Relaxed structures from a DFT study of interstitial H in amorphous Sn-Zn oxide (Sn:Zn = 1:2)

They can include metastable forms and reference structures, such as a clean host or a free molecule. Learned potentials proposed many of the starting structures, and made any amorphous part.

A periodic cell (HO88Sn22Zn44, charge +1), relaxed in r2SCAN:
155
Lattice="12.3919 0 0 0 12.3919 0 0 0 12.3919" pbc="T T T"
H 8.076 8.386 0.012
O 9.685 0.016 0.163
O 2.319 2.485 0.199
O 3.335 5.52 0.172
Sn 8.562 10.649 0.196
Zn 3.825 9.355 0.268
O 4.603 0.638 0.442
O 2.038 8.702 0.41
O 7.338 8.828 0.498
Sn 1.668 6.658 0.571
Zn 2.672 0.594 0.667
Zn 7.99 1.159 0.68
O 6.951 11.733 0.743
O 0.437 4.943 0.87
O 12.229 10.392 0.993
O 12.06 7.47 1.063
O 5.241 3.439 1.334
Zn 3.195 3.85 1.263
Zn 5.502 5.47 1.371
Sn 11.049 5.793 1.549
O 7.555 5.958 1.511
Sn 10.853 9.051 1.601
O 0.016 2.269 1.781
Zn 10.548 2.671 1.868
Zn 10.24 0.013 2
Zn 5.577 0.12 2.046
O 4.236 9.137 2.096
O 8.934 1.559 2.235
Zn 7.591 7.805 2.23
O 9.421 10.469 2.169
O 9.876 4.414 2.284
O 9.575 7.535 2.396
Zn 0.49 11.505 2.414
O 1.97 0.337 2.47
O 2.172 6.796 2.498
Zn 2.486 8.642 2.929
Zn 8.184 5.005 3.038
Zn 1.444 2.162 3.139
O 3.116 3.308 3.158
O 5.173 5.299 3.243
Sn 5.296 3.226 3.356
O 6.115 1.304 3.511
O 4.547 11.579 3.47
O 11.371 12.154 3.474
O 11.52 5.999 3.643
O 11.389 8.96 3.599
O 6.419 8.059 3.725
O 1.496 10.173 3.743
O 7.28 3.569 3.813
Zn 1.125 5.955 3.817
Sn 5.151 9.696 3.78
Zn 2.631 11.785 3.992
Sn 8.291 1.833 4.181
Zn 9.841 10.903 4.197
Zn 4.846 6.776 4.318
O 10.215 2.566 4.352
Sn 10.16 7.474 4.374
Zn 10.506 4.432 4.583
O 8.548 12.288 4.634
O 3.789 8.494 4.715
O 8.95 5.864 4.76
Zn 11.414 1.092 4.933
Zn 4.893 0.461 5.041
O 0.831 1.925 5.036
O 1.2 7.546 5.096
Zn 3.254 4.223 5.168
O 8.994 9.009 5.164
Sn 0.255 9.378 5.152
O 4.699 2.873 5.285
O 1.48 4.841 5.314
O 6.19 10.304 5.343
Zn 7.111 8.662 5.625
O 3.043 0.001 5.768
O 11.203 10.666 5.779
O 3.878 6.077 5.923
Zn 0.384 3.482 6.126
O 11.178 7.92 6.138
Zn 7.369 11.735 6.067
O 8.061 2.302 6.17
Zn 7.791 5.543 6.269
O 11.329 4.788 6.379
Zn 0.07 6.351 6.42
Sn 2.749 7.755 6.418
Zn 1.841 1.269 6.633
O 5.924 0.545 6.677
O 1.57 9.523 6.748
O 6.833 7.263 6.846
O 11.104 1.072 6.873
Sn 6.097 2.582 6.86
O 6.3 4.544 6.943
Sn 9.895 9.48 7.013
Zn 2.64 11.071 7.184
Zn 9.582 2.099 7.399
O 8.398 10.812 7.412
Zn 5.089 6.124 7.46
Zn 11.7 11.825 7.557
O 1.509 2.829 7.821
O 1.252 7.054 7.857
O 4.005 7.984 7.906
O 4.395 2.292 7.992
Zn 10.384 5.129 8.111
O 8.555 5.642 8.15
O 1.207 12.246 8.06
O 11.298 10.092 8.328
O 4.104 10.93 8.362
Zn 4.696 0.368 8.491
O 7.197 2.499 8.642
O 9.219 8.441 8.592
O 10.543 3.27 8.681
Zn 0.552 8.964 8.707
Sn 7.542 7.353 8.786
Zn 12.32 2.655 9.02
Zn 7.223 4.394 9.061
O 3.159 5.184 9.093
Zn 7.377 10.522 9.052
O 5.94 5.931 9.243
Sn 3.059 3.032 9.318
O 11.627 5.867 9.35
O 6.28 8.936 9.296
Sn 1.211 5.707 9.425
Sn 4.09 9.262 9.471
O 6.232 12.157 9.711
O 2.036 9.693 9.841
O 3.096 1.088 9.908
O 9.55 1.21 9.875
Sn 7.628 1.129 9.973
Zn 10.21 9.641 10.116
Sn 1.455 12.366 10.094
O 1.208 3.819 10.29
Zn 9.889 3.214 10.53
O 11.915 8.693 10.518
O 8.602 10.792 10.557
O 12.145 11.312 10.567
O 0.148 1.488 10.656
O 4.493 3.59 10.681
Sn 4.454 5.651 10.727
O 8.234 4.19 10.755
O 7.924 7.349 10.789
O 4.23 7.671 10.834
Zn 10.863 0.318 11.032
Zn 11.343 6.929 10.998
O 1.13 6.731 11.072
Zn 6.133 8.281 11.286
O 4.861 10.075 11.279
Sn 0.82 9.861 11.629
Zn 5.52 11.836 11.608
O 6.967 1.82 11.677
Sn 8.077 5.729 11.94
O 2.075 11.544 11.86
O 5.995 5.906 11.983
Zn 5.121 2.405 12.071
O 10.837 3.069 12.158
O 10.077 6.043 12.181
O 9.883 9.165 12.237
Sn 0.432 3.013 12.268

A periodic cell (HO88Sn22Zn44, charge +1), relaxed in HSE06:
155
Lattice="12.3919 0 0 0 12.3919 0 0 0 12.3919" pbc="T T T"
H 8.083 8.392 0.006
O 2.309 2.494 0.215
O 3.325 5.533 0.165
Sn 8.578 10.637 0.198
O 9.685 12.39 0.176
Zn 3.824 9.331 0.273
O 4.601 0.621 0.437
O 2.03 8.695 0.379
O 7.345 8.828 0.489
Sn 1.664 6.663 0.568
Zn 2.667 0.591 0.665
Zn 7.993 1.127 0.683
O 6.967 11.719 0.74
O 0.431 4.955 0.869
O 12.236 10.376 0.985
O 12.057 7.468 1.073
O 5.221 3.433 1.348
Zn 3.19 3.865 1.273
Zn 5.526 5.446 1.375
Sn 11.05 5.804 1.548
O 7.565 5.96 1.499
Sn 10.861 9.049 1.606
O 0.007 2.281 1.767
Zn 10.532 2.692 1.792
Zn 10.206 0.003 2.029
Zn 5.564 0.11 2.049
O 4.232 9.15 2.108
O 8.944 1.572 2.234
Zn 7.601 7.812 2.222
O 9.425 10.458 2.171
O 9.902 4.425 2.301
O 9.581 7.539 2.405
Zn 0.482 11.487 2.422
O 1.962 0.326 2.47
O 2.163 6.803 2.484
Zn 2.494 8.638 2.947
Zn 8.197 5.005 3.032
Zn 1.438 2.152 3.131
O 3.121 3.305 3.169
O 5.169 5.287 3.251
Sn 5.297 3.221 3.359
O 6.097 1.308 3.503
O 4.55 11.565 3.481
O 11.368 12.149 3.478
O 11.518 6.012 3.637
O 11.394 8.955 3.599
O 6.413 8.069 3.715
O 7.282 3.555 3.776
Zn 1.114 5.972 3.809
Sn 5.144 9.691 3.791
O 1.486 10.165 3.756
Zn 2.631 11.772 3.992
Sn 8.291 1.841 4.177
Zn 9.847 10.902 4.212
Zn 4.857 6.778 4.318
O 10.187 2.573 4.405
Sn 10.169 7.474 4.369
Zn 10.507 4.441 4.58
O 8.541 12.3 4.616
O 3.79 8.5 4.722
O 8.952 5.877 4.755
Zn 11.412 1.104 4.926
Zn 4.884 0.465 5.047
O 0.827 1.933 5.037
Zn 3.264 4.244 5.138
O 1.212 7.554 5.099
O 9.008 8.994 5.17
Sn 0.254 9.365 5.155
O 4.713 2.881 5.284
O 1.489 4.859 5.304
O 6.195 10.304 5.329
Zn 7.122 8.669 5.617
O 11.208 10.639 5.783
O 3.033 12.387 5.772
O 3.88 6.097 5.924
Zn 0.415 3.5 6.127
O 11.182 7.913 6.124
Zn 7.373 11.738 6.062
O 8.034 2.296 6.16
Zn 7.797 5.56 6.277
O 11.338 4.789 6.376
Zn 0.082 6.35 6.414
Sn 2.749 7.757 6.422
Zn 1.817 1.259 6.635
O 5.923 0.557 6.678
O 1.572 9.516 6.74
O 6.836 7.274 6.849
O 11.096 1.036 6.866
Sn 6.088 2.591 6.858
O 6.303 4.547 6.933
Sn 9.9 9.464 7.009
Zn 2.636 11.067 7.199
Zn 9.599 2.106 7.341
O 8.406 10.791 7.395
Zn 5.099 6.135 7.454
Zn 11.704 11.801 7.56
O 1.511 2.833 7.826
O 1.266 7.036 7.858
O 3.996 8.004 7.904
O 4.402 2.299 8.004
Zn 10.391 5.12 8.11
O 1.201 12.242 8.078
O 8.56 5.659 8.15
O 11.297 10.062 8.32
O 4.09 10.934 8.395
Zn 4.714 0.364 8.485
O 7.178 2.525 8.637
O 9.212 8.432 8.575
O 10.537 3.254 8.667
Zn 0.557 8.951 8.716
Sn 7.537 7.36 8.781
Zn 12.323 2.671 9.033
Zn 7.229 4.418 9.053
O 3.154 5.182 9.114
Zn 7.404 10.533 9.058
O 5.937 5.941 9.242
Sn 3.06 3.039 9.315
O 11.645 5.856 9.344
O 6.287 8.945 9.286
Sn 1.219 5.706 9.433
Sn 4.085 9.257 9.477
O 6.263 12.181 9.724
O 3.067 1.111 9.903
O 9.508 1.218 9.927
O 2.044 9.647 9.852
Sn 7.595 1.199 9.988
Sn 1.435 0.008 10.101
Zn 10.209 9.609 10.111
O 1.211 3.82 10.289
Zn 9.885 3.213 10.521
O 11.918 8.694 10.536
O 8.62 10.748 10.572
O 12.152 11.317 10.554
O 0.133 1.498 10.67
O 4.473 3.594 10.686
Sn 4.461 5.647 10.733
O 8.239 4.203 10.754
O 7.914 7.34 10.78
O 4.252 7.661 10.826
Zn 10.846 0.303 11.032
Zn 11.357 6.912 11.002
O 1.115 6.71 11.078
Zn 6.145 8.303 11.263
O 4.854 10.062 11.278
Sn 0.823 9.868 11.615
Zn 5.532 11.818 11.61
O 6.961 1.842 11.704
O 2.058 11.554 11.836
Sn 8.075 5.735 11.932
O 6.003 5.861 11.978
Zn 5.107 2.404 12.083
O 10.854 3.106 12.143
O 10.067 6.048 12.193
Sn 0.437 3.027 12.272
O 9.88 9.147 12.264

A periodic cell (HO88Sn22Zn44, charge -1), relaxed in r2SCAN:
155
Lattice="12.3919 0 0 0 12.3919 0 0 0 12.3919" pbc="T T T"
O 2.272 2.494 0.121
O 3.299 5.516 0.176
Zn 3.944 9.213 0.24
Sn 8.384 10.529 0.223
O 9.618 12.303 0.165
O 4.592 0.746 0.439
O 0.292 5.091 0.377
Sn 1.633 6.722 0.444
O 2.055 8.768 0.423
Zn 8.004 1.136 0.618
O 7.085 9.006 0.591
Zn 2.664 0.643 0.669
O 6.889 11.811 0.73
Zn 3.285 3.788 1.145
O 12.046 7.509 1.083
O 12.234 10.375 1.066
O 5.343 3.486 1.26
Sn 10.977 5.824 1.331
Zn 5.489 5.526 1.419
O 7.492 6.072 1.526
Sn 10.815 9.074 1.629
O 9.658 4.429 1.737
O 0.069 2.809 1.919
Zn 5.55 0.095 2.023
Zn 10.522 2.703 1.989
Zn 10.108 12.317 1.998
Zn 7.611 7.934 2.111
O 4.207 9.085 2.106
O 8.909 1.537 2.194
O 9.301 10.395 2.187
O 1.878 0.384 2.45
O 2.095 6.833 2.394
O 9.671 7.472 2.416
Zn 0.436 11.5 2.487
H 12.189 4.251 2.797
Zn 8.23 4.997 2.937
Zn 2.428 8.659 2.9
O 3.236 3.093 2.983
Zn 1.478 2.216 3.188
O 11.867 5.131 3.183
Sn 5.291 3.191 3.281
O 5.044 5.271 3.263
O 4.531 11.539 3.45
O 11.315 12.274 3.433
O 6.103 1.261 3.506
O 7.261 3.541 3.626
O 6.464 8.044 3.729
O 11.285 9.199 3.688
Zn 1.231 5.946 3.804
Sn 5.146 9.65 3.769
O 1.488 10.201 3.788
Zn 2.63 11.817 3.934
Sn 8.242 1.833 4.112
O 10.172 2.671 4.158
Zn 9.915 10.896 4.237
Zn 4.93 6.777 4.356
Sn 10.179 7.429 4.494
O 8.577 12.3 4.613
O 8.817 5.686 4.708
O 3.773 8.452 4.713
Zn 10.422 4.451 4.777
Zn 11.341 1.222 4.908
Zn 4.884 0.482 5.007
O 0.784 1.96 5.044
O 1.694 4.709 5.12
O 1.097 7.557 5.06
Sn 0.23 9.47 5.247
O 4.8 2.884 5.275
Zn 3.462 4.249 5.306
O 9.068 9.008 5.35
O 6.211 10.267 5.319
Zn 7.16 8.625 5.616
O 3.038 0.055 5.716
O 11.229 10.876 5.85
O 3.964 6.095 5.971
Zn 7.356 11.727 6.005
O 8.059 2.401 6.059
Zn 0.519 3.616 6.124
Zn 7.735 5.482 6.274
O 11.405 4.846 6.413
Zn 12.178 6.626 6.447
Sn 2.708 7.7 6.414
O 5.924 0.529 6.636
Zn 1.81 1.287 6.599
O 10.998 1.355 6.84
O 6.784 7.226 6.836
O 1.657 9.53 6.754
Sn 6.165 2.53 6.881
O 11.58 8.463 6.851
O 6.308 4.486 7.109
Zn 2.671 11.11 7.126
Sn 9.895 9.668 7.165
O 8.355 10.981 7.469
Zn 11.604 12.121 7.519
Zn 9.425 2.186 7.581
Zn 5.035 6.114 7.579
O 1.334 6.743 7.644
O 1.562 2.855 7.79
O 4.483 2.326 8.032
O 3.897 7.964 7.989
O 1.165 12.267 7.993
O 8.561 5.631 8.139
Zn 10.415 5.196 8.178
O 4.138 10.923 8.28
Zn 4.671 0.384 8.509
O 11.096 10.56 8.516
O 7.479 2.321 8.588
O 9.134 8.504 8.587
Zn 0.346 9.256 8.601
O 10.555 3.38 8.786
Sn 7.523 7.337 8.768
Zn 12.322 2.679 8.944
Zn 7.307 10.465 9.016
Zn 7.233 4.319 9.069
O 3.197 5.182 9.097
Sn 3.078 3.052 9.319
O 5.945 5.931 9.295
O 11.619 6.106 9.346
O 6.236 8.923 9.305
Sn 1.205 5.809 9.414
Sn 4.075 9.314 9.479
O 6.16 12.149 9.67
O 3.101 1.067 9.82
O 1.939 9.979 9.78
O 9.689 1.197 9.855
Sn 7.801 0.806 9.953
Sn 1.468 12.302 10.041
O 1.168 3.913 10.233
Zn 10.4 10.252 10.356
O 0.288 1.528 10.519
O 11.959 8.811 10.454
Zn 9.794 3.194 10.583
O 8.441 11.026 10.564
O 4.483 3.608 10.707
Zn 10.866 7.292 10.723
O 7.928 7.353 10.747
O 8.193 4.22 10.789
Sn 4.409 5.705 10.751
O 12.065 11.421 10.801
O 1.621 6.993 10.875
O 4.325 7.762 10.927
O 4.713 10.215 11.232
Zn 10.961 0.632 11.277
Zn 6.261 8.338 11.345
O 7.074 1.756 11.529
Zn 5.45 11.919 11.582
Sn 0.838 9.924 11.682
O 2.042 11.625 11.885
Zn 5.301 2.441 12.005
Sn 8.01 5.781 11.962
O 5.954 5.89 12.005
O 10.007 6.167 12
O 10.876 2.655 12.107
Sn 0.441 3.107 12.183
O 9.927 9.285 12.176

A periodic cell (HO88Sn22Zn44, charge -1), relaxed in HSE06:
155
Lattice="12.3919 0 0 0 12.3919 0 0 0 12.3919" pbc="T T T"
O 2.253 2.502 0.161
O 3.288 5.527 0.165
Zn 3.926 9.2 0.247
Sn 8.396 10.541 0.226
O 9.622 12.301 0.18
O 4.59 0.725 0.436
O 0.279 5.101 0.373
Sn 1.627 6.723 0.437
O 2.045 8.758 0.389
Zn 8.015 1.131 0.613
O 7.097 9.028 0.578
Zn 2.66 0.642 0.676
O 6.902 11.813 0.736
O 12.034 7.512 1.063
O 12.248 10.368 1.065
Zn 3.277 3.802 1.165
O 5.317 3.467 1.275
Sn 10.968 5.84 1.325
Zn 5.521 5.495 1.419
O 7.504 6.087 1.499
Sn 10.821 9.083 1.624
O 9.662 4.45 1.732
O 0.066 2.835 1.927
Zn 5.547 0.091 2.027
Zn 10.516 2.728 2.001
Zn 10.065 12.314 2.031
Zn 7.611 7.949 2.094
O 4.193 9.113 2.12
O 8.909 1.552 2.197
O 9.306 10.389 2.19
O 2.072 6.843 2.38
O 9.681 7.484 2.404
O 1.874 0.379 2.463
Zn 0.427 11.49 2.506
H 12.182 4.265 2.773
Zn 8.227 5.005 2.927
Zn 2.431 8.653 2.924
O 3.237 3.12 3.018
Zn 1.475 2.217 3.192
O 11.857 5.141 3.157
Sn 5.293 3.187 3.287
O 5.054 5.264 3.268
O 11.309 12.277 3.438
O 6.087 1.27 3.503
O 4.535 11.534 3.467
O 7.26 3.533 3.593
O 6.448 8.059 3.713
O 11.296 9.194 3.678
Zn 1.199 5.963 3.796
Sn 5.134 9.651 3.784
O 1.475 10.196 3.812
Zn 2.63 11.801 3.942
Sn 8.239 1.843 4.107
O 10.156 2.685 4.163
Zn 9.921 10.898 4.248
Zn 4.938 6.783 4.351
Sn 10.193 7.43 4.471
O 8.568 12.313 4.588
O 8.81 5.693 4.699
O 3.769 8.462 4.722
Zn 10.42 4.47 4.774
Zn 11.331 1.238 4.907
Zn 4.869 0.493 5.017
O 0.774 1.969 5.055
O 1.69 4.727 5.104
O 1.109 7.564 5.067
Zn 3.464 4.27 5.243
O 4.812 2.897 5.277
O 9.08 8.99 5.342
Sn 0.221 9.449 5.254
O 6.217 10.26 5.309
Zn 7.17 8.623 5.602
O 3.023 0.05 5.727
O 11.23 10.846 5.852
O 8.039 2.399 6.044
O 3.962 6.11 5.962
Zn 7.358 11.73 5.995
Zn 0.544 3.634 6.128
Zn 7.741 5.493 6.279
O 11.406 4.846 6.411
Sn 2.708 7.7 6.418
Zn 12.198 6.615 6.459
O 5.926 0.538 6.63
Zn 1.784 1.278 6.608
O 10.965 1.311 6.831
O 6.779 7.226 6.83
O 11.563 8.442 6.833
O 1.64 9.518 6.762
Sn 6.164 2.531 6.879
O 6.324 4.476 7.115
Zn 2.656 11.102 7.139
Sn 9.897 9.651 7.151
O 8.381 10.983 7.441
Zn 11.593 12.095 7.522
Zn 9.421 2.166 7.578
Zn 5.038 6.104 7.567
O 1.363 6.715 7.64
O 1.568 2.86 7.801
O 3.885 7.98 7.985
O 1.149 12.262 8.013
O 4.503 2.328 8.05
O 8.568 5.653 8.139
Zn 10.417 5.175 8.18
O 4.117 10.925 8.302
Zn 4.689 0.377 8.513
O 11.089 10.525 8.513
O 7.488 2.308 8.578
O 9.063 8.541 8.559
Zn 0.358 9.287 8.619
O 10.561 3.361 8.783
Sn 7.499 7.335 8.76
Zn 12.338 2.69 8.979
Zn 7.371 10.439 9.009
Zn 7.249 4.323 9.06
O 3.21 5.172 9.112
Sn 3.087 3.046 9.317
O 5.94 5.928 9.287
O 11.658 6.071 9.325
O 6.228 8.934 9.282
Sn 1.238 5.788 9.405
Sn 4.08 9.31 9.477
O 6.174 12.15 9.682
O 3.083 1.074 9.806
O 1.95 9.976 9.795
O 9.668 1.194 9.879
Sn 7.788 0.821 9.962
Sn 1.463 12.315 10.049
O 1.189 3.908 10.239
Zn 10.403 10.232 10.365
O 0.294 1.527 10.542
O 11.968 8.82 10.473
Zn 9.798 3.189 10.583
O 8.443 11.031 10.578
O 4.459 3.601 10.718
O 7.887 7.358 10.734
O 8.213 4.242 10.78
Sn 4.422 5.693 10.756
Zn 10.998 7.228 10.751
O 12.073 11.421 10.788
O 1.566 6.971 10.877
O 4.329 7.742 10.911
O 4.728 10.181 11.237
Zn 10.959 0.63 11.283
Zn 6.258 8.387 11.321
O 7.078 1.769 11.533
Zn 5.462 11.892 11.59
Sn 0.842 9.937 11.679
Sn 8.012 5.801 11.939
O 2.036 11.632 11.877
Zn 5.296 2.432 12.012
O 5.963 5.822 11.995
O 10.004 6.183 11.998
O 10.894 2.666 12.105
Sn 0.44 3.121 12.202
O 9.93 9.308 12.193

A periodic cell (HO88Sn22Zn44, charge -1), relaxed in r2SCAN:
155
Lattice="12.3919 0 0 0 12.3919 0 0 0 12.3919" pbc="T T T"
O 9.678 12.381 0.03
O 2.293 2.423 0.095
Sn 8.475 10.529 0.128
Zn 4.013 9.15 0.202
O 4.654 0.748 0.434
O 2.088 8.706 0.413
O 3.427 5.518 0.489
O 7.143 9.03 0.541
Zn 8.086 1.184 0.614
Sn 1.67 6.638 0.56
Zn 2.728 0.601 0.686
O 0.363 4.991 0.658
O 6.996 11.834 0.672
O 12.004 7.458 0.887
O 12.3 10.356 1.069
Zn 3.307 3.673 1.152
O 5.481 3.493 1.292
Zn 5.349 5.516 1.471
Sn 11.014 5.795 1.503
Sn 10.847 9.059 1.545
O 7.384 6.025 1.59
O 0.079 2.441 1.783
Zn 10.224 12.367 1.864
Zn 5.639 0.059 2
O 9.83 4.375 2.12
Zn 7.494 7.94 2.078
O 4.176 9.137 2.1
O 9.42 10.468 2.077
O 8.988 1.548 2.222
Zn 10.663 2.639 2.231
O 9.522 7.581 2.32
O 1.92 0.352 2.44
O 1.941 6.943 2.499
Zn 0.439 11.567 2.461
Zn 2.323 8.804 2.643
O 3.382 2.86 2.898
Zn 8.221 5.027 2.986
Zn 1.497 2.271 3.188
Sn 5.413 3.097 3.265
O 4.931 5.179 3.43
O 4.555 11.585 3.435
O 11.291 12.222 3.431
O 6.285 1.223 3.461
O 11.397 8.97 3.534
O 11.436 6.033 3.564
O 6.367 8.041 3.697
O 7.333 3.585 3.795
Sn 5.066 9.664 3.806
O 1.492 10.189 3.773
Zn 1.034 6.007 3.88
Zn 2.633 11.861 3.949
Zn 9.844 10.912 4.142
Sn 8.31 1.819 4.162
O 10.254 2.609 4.304
Sn 10.084 7.522 4.283
O 1.619 4.327 4.464
Zn 4.93 6.762 4.503
Zn 10.541 4.476 4.688
O 8.63 12.309 4.676
Zn 3.471 4.292 4.821
O 8.958 5.867 4.765
O 3.82 8.453 4.863
Zn 4.892 0.504 5.013
Zn 11.409 1.115 5.001
O 0.85 1.773 5.027
O 8.96 9.097 5.057
Sn 0.246 9.338 5.136
O 4.756 2.711 5.189
O 1.109 7.42 5.254
O 6.202 10.317 5.29
Zn 7.106 8.658 5.569
O 3.078 12.346 5.742
O 11.239 10.718 5.769
Zn 0.696 3.55 5.96
O 3.698 5.988 5.986
O 11.112 8.069 6.002
Zn 7.35 11.751 6.021
O 8.081 2.315 6.154
Zn 7.671 5.532 6.224
O 11.613 4.735 6.264
Sn 2.702 7.716 6.487
Zn 1.886 1.219 6.619
O 5.932 0.545 6.663
O 6.685 7.234 6.707
Sn 6.1 2.577 6.838
O 6.13 4.54 6.779
Zn 12.075 6.539 6.781
O 1.524 9.475 6.771
O 11.17 1.187 7.005
Sn 9.84 9.528 6.971
Zn 2.659 11.01 7.122
O 8.461 10.958 7.372
Zn 11.68 11.807 7.508
Zn 9.475 2.065 7.569
Zn 4.751 5.738 7.611
O 1.518 2.819 7.732
O 4.414 2.322 7.997
H 10.841 6.766 7.964
O 1.133 7.033 8.033
O 1.194 12.161 7.967
Zn 10.346 5.265 8.149
O 8.398 5.57 8.108
O 3.848 7.934 8.064
O 8.947 8.452 8.346
O 11.256 10.059 8.34
O 4.155 10.916 8.251
Zn 4.701 0.371 8.484
Zn 12.123 2.361 8.556
O 7.193 2.553 8.63
O 10.492 3.432 8.655
Sn 7.355 7.3 8.665
Zn 0.593 8.968 8.747
O 3.128 5.125 8.967
Zn 7.46 10.482 8.972
Zn 7.208 4.392 9.207
O 5.817 5.877 9.249
O 6.241 8.986 9.248
Sn 3.016 3.008 9.311
O 9.566 0.962 9.42
Sn 4.128 9.343 9.486
Sn 1.116 5.665 9.559
O 6.267 12.193 9.67
O 3.092 1.021 9.795
O 2.042 9.909 9.829
Sn 7.711 1.124 9.898
Sn 1.443 12.281 10.003
O 11.563 5.635 10.089
Zn 10.471 10.114 10.211
O 0.18 1.453 10.279
O 1.306 3.804 10.344
O 8.59 10.764 10.515
Zn 10.241 4.021 10.569
O 12.163 8.589 10.555
O 4.368 3.651 10.746
O 7.883 7.301 10.657
O 12.049 11.303 10.661
O 8.32 4.282 10.812
Sn 4.262 5.75 10.793
Zn 10.831 0.748 10.99
O 2.061 6.608 10.981
O 4.427 7.807 10.972
Zn 10.933 7.258 11.124
O 4.747 10.26 11.237
Zn 6.353 8.444 11.265
O 7.082 1.874 11.588
Zn 5.541 11.942 11.565
Sn 0.875 9.924 11.687
O 10.904 2.778 11.876
O 1.984 11.654 11.872
Zn 5.271 2.497 12.018
O 5.885 5.789 11.995
Sn 7.893 5.802 11.982
O 10.007 9.187 12.113
Sn 0.449 3.029 12.188
O 9.888 6.071 12.245

A periodic cell (HO88Sn22Zn44, charge -1), relaxed in HSE06:
155
Lattice="12.3919 0 0 0 12.3919 0 0 0 12.3919" pbc="T T T"
O 9.68 12.375 0.029
O 2.276 2.438 0.133
Sn 8.496 10.528 0.124
Zn 4.014 9.114 0.199
O 4.653 0.731 0.432
O 2.088 8.695 0.401
O 3.437 5.532 0.501
O 7.166 9.039 0.524
Zn 8.093 1.169 0.612
Sn 1.678 6.638 0.561
Zn 2.72 0.599 0.678
O 0.355 5.014 0.663
O 7.013 11.827 0.67
O 12.006 7.464 0.894
O 12.322 10.347 1.067
Zn 3.303 3.687 1.183
O 5.444 3.476 1.315
Zn 5.364 5.498 1.46
Sn 11.005 5.823 1.505
Sn 10.863 9.069 1.55
O 7.385 6.04 1.558
O 0.07 2.47 1.793
Zn 10.197 12.362 1.881
Zn 5.641 0.057 2.002
O 9.84 4.401 2.119
Zn 7.505 7.952 2.064
O 4.176 9.164 2.106
O 9.432 10.465 2.076
O 8.993 1.554 2.226
Zn 10.655 2.662 2.25
O 9.535 7.593 2.323
O 1.923 0.348 2.446
O 1.933 6.946 2.49
Zn 0.44 11.556 2.476
Zn 2.331 8.8 2.642
O 3.373 2.908 2.949
Zn 8.217 5.039 2.965
Zn 1.488 2.257 3.193
Sn 5.421 3.098 3.282
O 6.29 1.237 3.447
O 4.956 5.179 3.445
O 11.293 12.226 3.434
O 11.406 8.967 3.535
O 4.57 11.579 3.451
O 11.427 6.049 3.556
O 6.365 8.057 3.68
O 7.341 3.584 3.773
Sn 5.066 9.661 3.814
O 1.486 10.178 3.782
Zn 1.019 6.027 3.879
Zn 2.644 11.833 3.943
Sn 8.303 1.823 4.159
Zn 9.852 10.917 4.155
O 10.233 2.622 4.312
Sn 10.091 7.527 4.276
O 1.601 4.361 4.49
Zn 4.953 6.765 4.529
Zn 10.528 4.494 4.689
O 8.952 5.888 4.748
O 8.626 12.32 4.661
Zn 3.46 4.305 4.76
O 3.829 8.461 4.869
Zn 4.876 0.513 5.03
Zn 11.398 1.132 5.003
O 0.834 1.792 5.036
O 8.977 9.09 5.056
Sn 0.248 9.326 5.141
O 4.771 2.694 5.19
O 1.117 7.434 5.26
O 6.208 10.315 5.279
Zn 7.121 8.663 5.553
O 3.061 12.341 5.743
O 11.248 10.693 5.773
Zn 0.698 3.571 5.976
O 3.691 6.002 5.982
O 11.111 8.059 5.991
Zn 7.356 11.751 6.018
O 8.061 2.301 6.148
Zn 7.651 5.54 6.21
O 11.593 4.746 6.268
Sn 2.709 7.722 6.481
Zn 1.86 1.211 6.617
O 5.933 0.546 6.671
O 6.663 7.236 6.681
Sn 6.09 2.571 6.837
O 6.12 4.525 6.762
Zn 12.079 6.545 6.795
O 1.528 9.466 6.763
O 11.161 1.161 7.01
Sn 9.848 9.511 6.966
Zn 2.66 11.006 7.132
O 8.483 10.947 7.353
Zn 11.685 11.78 7.509
Zn 9.47 2.045 7.569
Zn 4.729 5.696 7.604
O 1.515 2.821 7.736
O 4.416 2.324 8.012
H 10.858 6.764 8.003
O 1.143 7.006 8.045
O 1.191 12.145 7.978
Zn 10.321 5.254 8.111
O 8.379 5.588 8.082
O 3.827 7.953 8.061
O 8.906 8.44 8.294
O 11.252 10.025 8.335
O 4.141 10.92 8.282
Zn 4.707 0.369 8.498
Zn 12.113 2.35 8.546
O 7.174 2.574 8.624
O 10.485 3.428 8.642
Sn 7.322 7.302 8.637
Zn 0.61 8.948 8.76
O 3.126 5.111 8.979
Zn 7.496 10.476 8.966
Zn 7.218 4.413 9.199
O 5.806 5.878 9.231
O 6.234 8.992 9.216
Sn 3.007 3.003 9.313
O 9.515 0.971 9.438
Sn 4.126 9.334 9.487
Sn 1.131 5.651 9.571
O 6.28 12.215 9.695
O 3.064 1.03 9.791
O 2.06 9.873 9.846
Sn 7.675 1.18 9.909
Sn 1.426 12.292 10.002
O 11.593 5.624 10.102
Zn 10.495 10.096 10.223
O 0.158 1.434 10.251
O 1.309 3.793 10.352
O 8.606 10.711 10.521
Zn 10.262 4.025 10.554
O 7.85 7.297 10.628
O 12.173 8.592 10.572
O 12.072 11.286 10.655
O 4.339 3.646 10.754
O 8.344 4.311 10.795
Sn 4.273 5.737 10.793
Zn 10.815 0.772 10.986
O 2.071 6.578 10.994
O 4.442 7.782 10.965
Zn 10.974 7.236 11.134
Zn 6.366 8.49 11.233
O 4.776 10.22 11.238
O 7.088 1.909 11.606
Zn 5.548 11.914 11.577
Sn 0.891 9.924 11.681
O 1.99 11.653 11.849
O 10.935 2.787 11.864
Zn 5.262 2.496 12.028
O 5.899 5.711 11.97
Sn 7.894 5.82 11.956
O 10.024 9.198 12.136
Sn 0.452 3.066 12.219
O 9.877 6.098 12.256
